Relaxed structures from a DFT study of these cases:
- bis(ethylcyclopentadienyl)ruthenium adsorbed on bare tetragonal W2N(001), of the β-Mo2N type
- the reaction Ru(EtCp)2 → C14H17Ru* + H* (by C-H scission, on the surface's metal atoms; Ru(EtCp)2 = bis(ethylcyclopentadienyl)ruthenium) on bare tetragonal W2N(001), of the β-Mo2N type
- the reaction Ru(EtCp)2 → C14H17Ru* + H* (by C-H scission, with the H going to the surface's N; Ru(EtCp)2 = bis(ethylcyclopentadienyl)ruthenium) on bare tetragonal W2N(001), of the β-Mo2N type

They can include metastable forms and reference structures, such as a clean host or a free molecule. Learned potentials proposed many of the starting structures, and made any amorphous part.

A slab (C14H18N32RuW64), relaxed in r2SCAN+rVV10 with the first 48 atoms held:
129
Lattice="12.1025 0 0 0 12.1025 0 0 0 27.5" pbc="T T F"
W 3.026 0 6
W 9.077 0 6
W 0 3.026 6
W 6.051 3.026 6
W 3.026 6.051 6
W 9.077 6.051 6
W 0 9.077 6
W 6.051 9.077 6
N 4.538 1.513 6.143
N 10.59 1.513 6.143
N 1.513 4.538 6.143
N 7.564 4.538 6.143
N 4.538 7.564 6.143
N 10.59 7.564 6.143
N 1.513 10.59 6.143
N 7.564 10.59 6.143
W 0 0 6.286
W 6.051 0 6.286
W 3.026 3.026 6.286
W 9.077 3.026 6.286
W 0 6.051 6.286
W 6.051 6.051 6.286
W 3.026 9.077 6.286
W 9.077 9.077 6.286
W 1.513 1.513 7.96
W 7.564 1.513 7.96
W 4.538 4.538 7.96
W 10.59 4.538 7.96
W 1.513 7.564 7.96
W 7.564 7.564 7.96
W 4.538 10.59 7.96
W 10.59 10.59 7.96
N 3.026 0 8.103
N 9.077 0 8.103
N 0 3.026 8.103
N 6.051 3.026 8.103
N 3.026 6.051 8.103
N 9.077 6.051 8.103
N 0 9.077 8.103
N 6.051 9.077 8.103
W 4.538 1.513 8.246
W 10.59 1.513 8.246
W 1.513 4.538 8.246
W 7.564 4.538 8.246
W 4.538 7.564 8.246
W 10.59 7.564 8.246
W 1.513 10.59 8.246
W 7.564 10.59 8.246
W -0.001 12.097 9.988
W 6.044 12.091 10.036
N 1.505 1.519 10.078
N 7.531 1.5 10.06
W 3.053 3.031 10.106
N 10.568 4.514 10.081
N 4.543 4.555 10.064
W 12.098 6.042 10.127
W 6.054 6.059 10.121
N 1.511 7.552 10.065
N 7.57 7.575 10.08
W 3.086 9.07 10.129
N 4.541 10.592 10.059
N 10.602 10.594 10.077
W 9.06 3.006 10.158
W 9.084 9.081 10.172
W 6.061 3.063 10.337
W 9.074 6.048 10.33
W 3.034 6.074 10.339
W 12.047 9.037 10.305
W 6.023 9.063 10.347
W 9.045 12.068 10.289
W 3.036 0.031 10.362
W 0.029 3.046 10.355
W 1.461 10.586 11.914
W 10.602 1.418 12.026
W 4.596 1.465 12
W 1.494 4.575 11.959
W 7.535 4.569 11.967
W 10.608 7.537 11.966
W 4.535 7.57 11.984
W 7.567 10.661 11.97
W 7.779 1.586 12.106
W 1.665 1.684 12.139
W 4.549 4.551 12.066
W 10.62 4.616 12.079
W 7.495 7.506 12.082
W 1.477 7.614 12.055
N 11.921 11.902 12.073
N 6.075 12.095 12.141
W 4.384 10.545 12.157
W 10.311 10.51 12.196
N 3.077 3.104 12.344
N 9.121 3.208 12.344
N 5.993 6.04 12.387
N 0.041 6.085 12.385
N 8.977 8.871 12.386
N 2.984 9.028 12.385
C 9.088 0.768 13.721
Ru 0.998 0.123 13.833
C 9.054 11.387 13.816
H 8.168 1.372 14.109
H 8.113 10.899 14.183
C 4.057 11.418 14.184
C 4.362 0.787 14.319
C 10.387 1.211 14.254
H 5.388 1.162 14.369
H 5.03 3.591 14.43
C 10.348 10.909 14.408
H 10.501 2.18 14.729
C 11.124 0.045 14.77
H 0.086 8.82 14.761
H 4.781 10.821 14.77
C 2.68 11.304 14.786
H 2.582 3.339 15.045
H 9.68 8.97 15.024
C 3.383 1.396 15.119
H 2.366 10.33 15.152
C 10.343 9.758 15.397
C 2.363 0.443 15.477
C 4.677 3.571 15.474
C 3.369 2.807 15.599
C 11.721 9.18 15.685
H 11.459 0.094 15.812
H 4.564 4.601 15.813
H 5.479 3.103 16.051
H 0.28 9.935 16.116
H 9.903 10.109 16.343
H 1.799 0.555 16.4
H 11.662 8.348 16.389
H 3.031 2.807 16.642
